{"compound": "SiO2(101) (α-cristobalite, 4.9 single silanols/nm²)", "system": "band of the bend of OH bonded to Si (mixed with the Si-O stretch of OH bonded to Si; motion of the slab's own bonds; 2 modes per cell) at the reacting site after the step O-Hf(C5H5)(NMe2)2* → O-HfH(C5H5)(NMe2)* + MeN=CH2 (earlier: HfCp(NMe2)3 binds at O-H and loses NMe2 as HNMe2), 1.6 nm² cell", "method": "rev-vdW-DF2", "remark": "such values missed their lab check in r2SCAN+rVV10; the product may have lower forms", "harmonic vibrational frequency (intensity-weighted average) [cm-1]": 976}
{"compound": "HfO2", "space_group": "Pca21", "system": "Re dopant on a Hf site, with the pure elements as reservoirs", "method": "r2SCAN with HSE06 band edges", "remark": "not checked against measurements", "defect formation energy E^f for a mid-gap Fermi level [eV]": 8.05, "defect charge state q (EF at midgap) [e]": 0.00}